Computed values

crystal & system & functional & remark & C 1s core-level shift (CLS) with respect to carbon bonded to 3 H and one O in the free methanol molecule [eV] \\
\hline
clean (10-10) surface of GaN & C atom (bonded to 3 H and O) of intact adsorbed MeOH, coverage 1.01 per nm² & PBEsol ΔSCF on r2SCAN+rVV10 geometries & not checked against measurements; at best metastable, as a reacted form is lower & -0.48 \\